According to BEEF-vdW, Ta4Ru2NiAl9 in P4mm has a density of states within about 0.4 eV of the Fermi energy of 0.698 states/eV per atom. At the SevenNet-l3i5 (machine-learned potential) level, trigonal Ta3CrAl2C2 in P3m1 (+3% biaxial strain in the (0001) plane, other dimensions held) shows an E(ε) − E(0) of 29.70 meV/atom and a mean in-plane stress σ∥ (positive = tensile) of 10.71 GPa. At the HSE06 hybrid DFT level, Sc3CoSn3Ge2 in P-62m shows an E_form of -0.39 eV/atom. At the DFT (PBEsol) level, monoclinic Ca3MgZn2N2As2 in Pm shows an energy at which optical absorption first reaches 10 per micrometre of 2.019 eV, a reflectivity R(λ = 589 nm) of 38.27 %, a refractive index at a wavelength of 589 nm of 4.150, a k (589 nm) of 0.606, a refractive index at a wavelength of 193 nm of 1.473 and a k (193 nm) of 1.905. At the r2SCAN meta-GGA level, tetragonal Rh2Pd2SbAs in P4mm (-1% uniaxial strain along [110]) shows an a-axis lattice constant of 3.931 angstrom, a cell length c of 6.411 angstrom, a crystallographic density Dx of 10.31 g/cm³, an avg. NN distance rNN of 2.475 angstrom, a shortest center-to-vertex distance in the Pd coordination polyhedron of 2.455 angstrom and a longest center-to-vertex distance in the Pd coordination polyhedron of 2.916 angstrom. At the SevenNet-0+D3(BJ) (machine-learned potential) level, monoclinic BiSeBr in P21/m (remark: doubtful: it relaxed to a cell whose proportions differ from the given one's by over 8%) shows an E_form of -0.70 eV/atom. At the OFR2 level, cubic Co3Ga in Pm-3m (-1% biaxial strain in the (001) plane) shows a cell volume per atom of 11.0 Å³/atom. At the EAM (force field) level, trigonal Fe2Co9Pd in P3m1 (-2% uniaxial strain along [0001]) shows an E(ε) − E(0) of 3.635 meV/atom and an axial stress under uniaxial loading (tensile positive) of -5.059 GPa. According to HSE06 hybrid DFT, tetragonal GdAg2In in P4/mmm (P4/mmm order with 67% unlike pairs) has a calculated E_gap of 0.00 eV. At the rev-vdW-DF2 level, orthorhombic Cr2RhPt in Cmmm (remark: not the ground state; doubtful) shows a cell volume per atom of 13.0 Å³/atom. At the vdW-DF-C09 level, cubic LiNbIrIn in F-43m (remark: without LO-TO splitting) shows a highest optical phonon frequency at Γ of 402 cm⁻¹. At the DFT (PBEsol) level, Mn5FeCo4 in P4/mmm shows a K0 of 231 GPa. According to HSE06 hybrid DFT, KTlCa2Br6 in R3 (on the lattice of KTlPb2Br6) has an energy at which optical absorption first reaches 10 per micrometre of 5.506 eV, a reflectivity R(λ = 589 nm) of 7.280 %, a refractive index at a wavelength of 589 nm of 1.739, a k (589 nm) of 0.000, a refractive index at a wavelength of 193 nm of 2.093 and a k (193 nm) of 0.702. At the r2SCAN meta-GGA level, AgInSeTe in R3m (-2.4% biaxial strain in the (0001) plane) (remark: doubtful) shows a ⟨vF⟩ of 3.175 10⁵ m/s. According to rev-vdW-DF2, tetragonal CO2 in P42/mnm (at 4 GPa) (remark: doubtful: two programs disagree under rev-vdW-DF2) has a CBM effective mass of 0.82 m_0. According to DD-RSH-CAM, SnMg5Se4Te2 in P3m1 has a calculated E_gap of 1.90 eV.